Compound  Space group  System  Theory  Remark  γ_surf [J/m2]
hexagonal AlFeMn  P6_3/mmc  (10-13) facet  r²SCAN  perhaps lowered by a distortion  1.94